Simulation summary

Formula & System & Theory & Remark & E − E_min (E_min: lowest energy found for this film) [meV per cation] \\
\hline
a free-standing (101) film of 8 cation layers cut from polar orthorhombic (Pca21) HfO2 & polar axis c, with 3 NH3 taken up on each face per 36 Å² cell & r²SCAN+rVV10 & not checked against measurements; includes the effect of the field from its faces' net charge; it may have no barrier to the lower form; only metastable & 71 \\